1. tetragonal SnSiO4 (space group No. 109): SevenNet-l3i5 (machine-learned potential) (remark: doubtful: the cell and its end members may not have kept one structure) energy of mixing ΔE_mix (reference states: SiO2 and SnO2, both in space group P42/mnm) 134.3 meV per atom